First-principles data

Task: estimate the r²SCAN result for BaAuSnGe2 (I4mm).
Answer: number of electrons in occupied 5p states per Sn atom 2.9, barycentre of the filled part of the Sn 5p band referenced to the Fermi energy -3.36 eV, number of electrons in occupied 4s states per Ge atom 1.7, barycentre of the filled part of the Ge 4s band referenced to the Fermi energy -8.27 eV, number of electrons in occupied 4p states per Ge atom 3.0 and barycentre of the filled part of the Ge 4p band referenced to the Fermi energy -3.14 eV